Simulation summary

compound, symmetry, case, functional, remark, result, observed
tetragonal potassium manganese trichloride, No. 127, -, DD-r2SCANH, not the ground state, largest local spin magnetic moment μ_spin 4.636 Bohr magnetons, "KMnCl3 (β, Pnma): ordered moment 3.78 μB (for Mn, spiral magnetic structure)"
orthorhombic As2 Ca2 Cd1, No. 36, -, DFT-PBEsol, -, formation energy per atom -0.95 eV atom⁻¹, -
monoclinic Bi2 Sc3 Te1, No. 15, -, DFT-r2SCAN, -, mean atomic volume 26.7 Å^3/atom, -
tetragonal Ca1 Ni1 Sb2, No. 129, -, HISS, doubtful, average DOS within approximately ±0.2 eV of the Fermi level 0.384 states/eV per atom, -
monoclinic Ge2 Si7 Sn3, No. 8, -, rev-vdW-DF2, -, average DOS within approximately ±0.4 eV of the Fermi level 0.114 states/eV per atom, -
L12 Pt3Sn, No. 221, -, DFT (LDA), -, average DOS within approximately ±0.4 eV of the Fermi level 0.342 states/eV per atom, -
tetragonal Al1 Ti5 Zn4, No. 123, "(110)-oriented surface, 5.9 Å thick", DFT-PBEsol, doubtful, total magnetic moment per atom 0.00 μB per atom, -
orthorhombic Ag3 Al3 Ti2, No. 47, -, DFT-r2SCAN, -, average DOS within approximately ±0.4 eV of the Fermi level 0.660 states/eV per atom, -